Computed values

Task: estimate the GGA-PBEsol result for Na2AgTlF6 (space group No. 146) (remark: doubtful).
Answer: m_h* (harmonic average over directions) 5.222 m0

Task: estimate the GGA-PBEsol result for CsMg2Cd2As3 (space group No. 99) (remark: doubtful).
Answer: static relative permittivity 18.8

Task: estimate the r²SCAN result for BeHgGeSe4 (space group I-4).
Answer: conduction-band effective mass 0.14 m0

Task: estimate the rVV10 result for C12H16Cl2AuN4O2 (space group No. 2) (-0.8% biaxial strain parallel to (001)).
Answer: strain energy 0.087 meV per atom and mean in-plane stress (negative in compression) -0.181 GPa

Task: estimate the r2SCAN+rVV10 result for W2SSe3 (space group No. 156).
Answer: formation energy from the elements -0.69 eV per atom

Task: estimate the PET-OMAD-S (machine-learned potential) result for Mo2P (space group No. 140).
Answer: atomic volume 13.8 Å^3/atom

Task: estimate the HSE result for Zr2CuAl (space group No. 123).
Answer: electronic DOS in a window of about ±0.2 eV centered on the Fermi energy 0.404 states/eV per atom and mean magnitude of the group velocity on the Fermi surface 5.866 10⁵ m/s

Task: estimate the MACE-MPA-0 (machine-learned potential) result for Bi2GeO5 (space group No. 36) (-3.6% [010] uniaxial strain).
Answer: strain energy 5.981 meV per atom and stress along the uniaxial loading direction (positive for tension) -3.449 GPa

Task: estimate the SevenNet-l3i5 (machine-learned potential) result for MnCo7 (space group No. 225) (+0.5% biaxial strain parallel to (110)).
Answer: strain energy 0.555 meV per atom and mean in-plane stress (negative in compression) 1.679 GPa

Task: estimate the r²SCAN result for Nb4C3P (space group No. 166).
Answer: formation energy from the elements -0.70 eV per atom

Q: What does vdW-DF-cx give for Ta2Au (space group No. 69)?
A: The calculated band gap is 0.00 eV.

Task: estimate the r²SCAN result for Mn5FeC2 (space group No. 31) (pressurized to 2 GPa).
Answer: maximum first-shell C–neighbour separation r_max 2.000 angstrom and volume strain ε_V -0.578 %

Q: What does PET-OMat-S+D3(BJ) (machine-learned potential) give for C4H9NO4Se (space group Pc) (-0.8% biaxial strain in the (001) plane)?
A: The atomic volume is 9.5 Å^3/atom.

Task: estimate the GGA-PBEsol result for Li2YScTe4 (space group No. 74).
Answer: formation energy from the elements -1.24 eV per atom

Q: What does HSE06+D3 give for C6H2F4O2 (space group No. 14) (pressurized to 2 GPa)?
A: The atomic volume is 9.6 Å^3/atom.

Q: What does r²SCAN give for CoPdZrSi2 (space group No. 22) (F222 ordering)?
A: The electronic DOS in a window of about ±0.4 eV centered on the Fermi energy is 0.582 states/eV per atom and the ΔE relative to the I-4m2 configuration is -25.57 meV per atom.

Task: estimate the HSE result for CaGe2S3 (space group No. 164).
Answer: atomic volume 21.1 Å^3/atom

Q: What does HSE give for KBaAs (space group P-62m)?
A: The calculated band gap is 1.19 eV.

Task: estimate the PBE0@PBE result for Sr2ZrSnO6 (space group Pmm2).
Answer: calculated minimum direct band gap 5.480 eV

Task: estimate the r²SCAN result for Rh3Zn (space group No. 44) (-1.5% biaxial strain parallel to (100)).
Answer: maximum first-shell Zn–neighbour separation r_max 2.756 angstrom and out-of-plane strain ε_⊥ for the (100) orientation 1.301 %

Q: What does mTASK give for Lu2CrAlO6 (space group No. 123) (remark: not the ground state)?
A: The m_h* (harmonic average over directions) is 1.582 m0 and the largest single-site spin moment (m_max) is 2.905 Bohr magnetons.

Task: estimate the r²SCAN result for Hf3RuC2N2 (space group No. 166) (lattice fixed to that of Hf3TaC2N2).
Answer: mean nearest-neighbour (NN) spacing 2.230 angstrom and ⟨d_NN⟩ (Ru site, 6-fold coordination) 2.196 angstrom

Task: estimate the r2SCAN+D3(BJ) result for MgAt2 (space group No. 164).
Answer: bulk modulus B 17 GPa

Task: estimate the HISS result for VCu3 (space group No. 194).
Answer: calculated band gap 0.00 eV

Task: estimate the GGA-PBEsol result for Pd3Pt2Fe3 (space group No. 166) (remark: not the ground state).
Answer: electronic DOS in a window of about ±0.2 eV centered on the Fermi energy 0.807 states/eV per atom, degree of spin polarisation around E_F -43.61 % and largest single-site spin moment (m_max) 3.053 Bohr magnetons

Task: estimate the r²SCAN result for Au3Ag2Zn (space group No. 65) (-1% [100] uniaxial strain).
Answer: maximum first-shell Ag–neighbour separation r_max 2.998 angstrom and average transverse strain 0.479 %

Q: What does DD-PBE0 give for Al4As3Sb (space group No. 121)?
A: The calculated band gap is 1.55 eV.

Task: estimate the HSE06+D3(BJ) result for PdTeI2 (space group No. 11) (remark: doubtful: it includes the strain energy of another functional's geometry).
Answer: formation energy from the elements -0.51 eV per atom

Q: What does PET-OMAD-S (machine-learned potential) give for TaMo15 (space group Pm-3m)?
A: The longitudinal sound speed in the polycrystalline material is 5.872 km/s, the transverse sound velocity v_t of the polycrystalline aggregate is 2.894 km/s and the Debye temperature from elastic wave velocities is 388.3 K.

Q: What does LMBJ give for BeTe (space group No. 164)?
A: The calculated band gap is 2.41 eV.
When BeTe (F-43m) is measured, the band gap is 2.8 eV (indirect).

Task: estimate the rev-vdW-DF2 result for ZrSn2Se6 (space group No. 164).
Answer: atomic volume 26.0 Å^3/atom

Q: What does PET-OMat-S (machine-learned potential) give for W2Mo2CrN5 (space group No. 187) (P3m1 ordering, 18% unlike pairs)?
A: The energy measured from that of the P3m1 ordering with an unlike-pair fraction of 9% is 4.881 meV per atom.